First-principles data

Q: What does PET-OMat-S (machine-learned potential) give for GdPdAl [Pnma]?
A: The bulk modulus B is 86 GPa.